- 4H-SiC, Nb at the Si position, 4H polytype, charge 0, spin 1/2, on the quasi-cubic site of Si, about C1 symmetry, nucleus: Si with 4 C at 1.86 to 1.89 Å, 3.21 Å from the atom with the most spin: hybrid DFT (HSE06) (remark: not fully relaxed) Voronoi spin population of the atom 0.019 electrons, net s-electron spin within the atom's projector augmented-wave sphere 0.006 electrons, p contribution to the site's PAW-sphere spin magnetisation 0.006 electrons, d-orbital spin population in the atom's PAW sphere 0.002 electrons
- monoclinic HfO₂, complex of C at the O position and La at the Hf position, charge -2, spin 1/2, on the O site with 4 Hf at a mean 2.20 Å, about C1 symmetry, nucleus: Hf with 6 O at 2.09 to 2.26 Å and 1 C at 2.20 Å, 2.2 Å from the atom with the most spin: r2SCAN on HSE06 geometries Voronoi spin population of the atom 0.011 electrons